Computed values

| Crystal | Case | Functional | Al antisite to nearest Ru separation [Å] | Shortest Al-Al bond length at the antisite atom [Å] | Bader charge of the Al antisite [e] | Hirshfeld spin moment of the Al antisite atom [Bohr magnetons] | Voronoi volume at the Al antisite site [Å³] |
|---|---|---|---|---|---|---|---|
| Al substituting for Ru at the Σ3 (111)[1-10] symmetric tilt grain boundary in RuAl with the CsCl structure | most stable site, one antisite atom per 0.62 nm² | r2SCAN meta-GGA | 2.40 | 2.57 | 1.71 | 0.00 | 13.8 |